DFT results

V5CrRu6 (space group Cmmm)
functional: r2SCAN
Cr magnetic moment: 2.89 Bohr magnetons

monoclinic CrRbSnTe3 (space group P21/m)
functional: r2SCAN+rVV10
Cr magnetic moment: 3.21 Bohr magnetons

monoclinic Ag2AuCl8Pb (space group P2/m)
functional: r2SCAN+rVV10
Ag magnetic moment: 0.20 Bohr magnetons
Au magnetic moment: 0.05 Bohr magnetons

BiWO4 (space group Cmcm)
functional: r2SCAN+U
W magnetic moment: 0.50 Bohr magnetons

triclinic CrMgMn5O24P6 (space group P1)
functional: r2SCAN+U
Cr magnetic moment: -2.38 Bohr magnetons

tetragonal CuMg30MnO32 (space group P4/mmm)
functional: r2SCAN+U
Cu magnetic moment: -0.58 Bohr magnetons
Mn magnetic moment: 4.10 Bohr magnetons

orthorhombic AmCaFeO4 (space group Cmc21)
functional: r2SCAN+U
Am magnetic moment: 5.34 Bohr magnetons

MnPd8Al2 (space group Immm)
functional: r2SCAN
Mn magnetic moment: 4.14 Bohr magnetons

trigonal Br6CsPaRb (space group P-31c)
functional: r2SCAN+rVV10
Pa magnetic moment: 0.97 Bohr magnetons

trigonal BrEu2H3 (space group P-3m1)
functional: r2SCAN
Eu magnetic moment: 6.66 Bohr magnetons

cubic Sr2NiCmO6 (space group Fm-3m)
functional: r2SCAN+U
Ni magnetic moment: 1.30 Bohr magnetons
magnetic moment per Cm site: 4.79 Bohr magnetons
O magnetic moment: -0.12 Bohr magnetons

HfCoNiAl (space group F-43m)
functional: r2SCAN
Co magnetic moment: 1.45 Bohr magnetons
Ni magnetic moment: 0.64 Bohr magnetons

Sr2CuOsO6 (space group I4/m)
functional: r2SCAN
Cu magnetic moment: -0.58 Bohr magnetons
Os magnetic moment: 0.82 Bohr magnetons

tetragonal Br4Cl2Cs2Ir (space group I4/mmm)
functional: r2SCAN+rVV10
Ir magnetic moment: 0.54 Bohr magnetons
Br magnetic moment: 0.04 Bohr magnetons

La4GeBiN (space group Cmcm)
functional: r2SCAN+rVV10
Ge magnetic moment: -0.04 Bohr magnetons

monoclinic Br2Cl4PuTl2 (space group C2/m)
functional: r2SCAN+rVV10
Pu magnetic moment: 3.87 Bohr magnetons
Br magnetic moment: -0.03 Bohr magnetons